First-principles data

| formula | symmetry | case | method | remark | result |
|---|---|---|---|---|---|
| orthorhombic perovskite CaTiO3 | - | Sc substituting for Ca, 1 in 8 | r2SCAN+rVV10 | doubtful | net spin moment of the cell 0.478 μB; largest spin moment on one atom 0.057 μB |
| SrGa2O4 | Ama2 | N substituting for O (site 1 of 3), 1 in 24 | r2SCAN+D3(BJ)-ATM | - | net spin moment of the cell 1 μB; largest spin moment on one atom 0.655 μB |
| Al7As2Sb5 | P1 | neutral Sb monovacancy (site 4 of 5), 42-atom cell | TASK | doubtful: the moment doesn't fit the electron count, so bands are partly filled on this k-mesh | net spin moment of the cell 0.778 μB; largest spin moment on one atom 0.065 μB |
| Cd3Se2Te | Fdd2 | neutral Cd monovacancy (site 3 of 3), 24-atom cell | DFT-LDA | doubtful | net spin moment of the cell 0.324 μB; largest spin moment on one atom 0.113 μB |
| Mg3Cd3Se4Te2 | P3m1 | Bi substituting for Se (site 1 of 4), 1 in 16 | DFT (PBEsol) | doubtful: the moment doesn't fit the electron count, so bands are partly filled on this k-mesh | net spin moment of the cell 0.556 μB; largest spin moment on one atom 0.141 μB |
| Ga2Al3BN6 | R3 | neutral B monovacancy, 48-atom cell | r2SCAN+D4 | - | net spin moment of the cell 3 μB; largest spin moment on one atom 0.536 μB |
| cubic CeO2 | - | neutral native Ce interstitial, 24-atom cell | PBEsol+SOC | doubtful: the moment doesn't fit the electron count, so bands are partly filled on this k-mesh | net spin moment of the cell 3.708 μB; largest spin moment on one atom 0.784 μB; largest orbital moment on one atom, in size 0.373 μB |
| MgB4 | Pnma | Cr substituting for Mg, 1 in 8 | mBJ | - | net spin moment of the cell 4.074 μB; largest spin moment on one atom 3.564 μB |